Simulation summary

vdW-DF3-opt2 gives orthorhombic Te5Zr [Cmcm, no. 63] a volumetric mass density of 6.07 g cm⁻³, a decomposition energy ΔEd (compound minus competing phases) of -2 meV/atom and an electronic density of states at the Fermi level N(EF) of 0.06 per eV per atom. Measurements on it find a density of 6.079 g/cm³ (298 K, pycnometry).
hybrid DFT (HSE06) gives Na4Sr2TiAs4 [Cc] a ΔEf of -0.89 eV/atom.
DFT (r2SCAN) predicts that Li2In5 [C2/m] has a r2SCAN resistivity of a square wire of width 8 nm at room temperature of 30.0 μΩ cm.
r2SCAN+rVV10 gives HP-Bi2O3 a total magnetic moment per atom of 0.00 Bohr magnetons per atom.
r2SCAN+rVV10 gives monoclinic Bi3S6Sm [P2_1/m, no. 11] a volumetric mass density of 6.35 g cm⁻³ and a decomposition energy ΔEd (compound minus competing phases) of 7 meV/atom.
DFT (r2SCAN) predicts that Cd3GaO4 [I-42m] has a volumetric mass density of 6.47 g cm⁻³, a decomposition energy ΔEd (compound minus competing phases) of 62 meV/atom, a cohesive energy per atom of 3.53 eV/atom and an electronic density of states at the Fermi level N(EF) of 0.11 per eV per atom.
r2SCAN+rVV10 gives the (001) face of monoclinic Cu2K2S4Th [C2/m, no. 12] a specific surface energy of 0.40 J/m2.
hybrid DFT (HSE06) gives trigonal Hf5K4O12 [P-3m1, no. 164] a computed bandgap of 4.79 eV.